Calculated properties

compound & symmetry & method & result \\
\hline
cesium tetrafluoroaluminate (CsAlF$_{4}$) & P$\bar{6}$2m & r²SCAN & quadrupole coupling size (Al) 6.48 MHz; highest NQR line (Al) 1.92 MHz \\
GaMo$_{4}$Te$_{8}$ & F$\bar{4}$3m & r2SCAN+rVV10 & energy above hull 14 meV/atom; cohesive energy 3.93 eV/atom; density 7.51 g/cm³; formation energy with spin-orbit coupling -0.296 eV/atom \\
Y$_{3}$Pd$_{4}$Ge$_{6}$ & P2$_{1}$/m & r²SCAN & electrons per atom (filled shells, Ge 4p) 2.8; band centre from the Fermi level (filled shells, Ge 4p) -3.42 eV \\
C$_{6}$H$_{13}$N$_{3}$O$_{9}$S$_{2}$ & P$\bar{1}$ & r2SCAN with spin–orbit coupling & valence spin splitting 0.00 meV; valence spin splitting coefficient α 0.00 eV Å; conduction spin splitting 0.00 meV; conduction spin splitting coefficient α 0.00 eV Å \\